Calculated properties

formula, space group, functional, cell volume per atom [A^3/atom]
RbNaZn2P2, "P-3m1, no. 164", DFT-HSE06, 23.3